(001)Si/SiO2 structure, Si atom (bonded to 3 O at 1.60 to 1.62 Å and 1 Cl at 2.03 Å; bonded to the added Cl; 3.2 Å into the amorphous SiO2 from the interface) at a Si dangling bond (backed by three O) with added Cl (charge 0; 2.9 Å into the amorphous SiO2 from the interface) in a stack by HSE06 ΔSCF (remark: atoms' shifts narrowly missed their lab check; one small model of the interface; the frozen core made Si's shifts 12% too large in test molecules; includes this model's interface dipole) → Si 2p core-level shift relative to the mean binding energy inside defect-free Si 4.18 eV